DFT results

SiH₂I* → SiHI* + H* on Co/Si-terminated CoSi₂(110) by harmonic transition-state theory on rev-vdW-DF2 (remark: this method missed its lab check on barriers) → log10 of the forward rate constant in s⁻¹ at 200 °C 11.8, log10 of the forward rate constant in s⁻¹ at 300 °C 12.0, log10 of the forward rate constant in s⁻¹ at 400 °C 12.1, log10 of the reverse reaction rate per site in s⁻¹ at unit coverages and 300 °C 12.0